With r2SCAN+rVV10, we obtain for La3HgO (space group Imma) a G of 29 GPa and a Young's modulus E of 76 GPa.
With r2SCAN+U, we obtain for BaCrO4 (space group Pnma) (no spin) a G of 13 GPa and a Young's modulus E of 36.2 GPa.